Calculated properties

dimerized Si(100) (2×1) with a single Br chemisorbed on every dimer atom, one impact of a neutral 25 eV F atom, incident along the normal, on a line that passes 0.93 Å from Br 2.1 Å above the top and 0.70 Å from Si at the top, slab at 0 K, at the moment of the greatest force on the projectile by r2SCAN+rVV10 on r2SCAN geometries (remark: not checked against measurements; one trajectory, not a mean) => potential energy relative to the slab at rest and the projectile at infinity 12.93 eV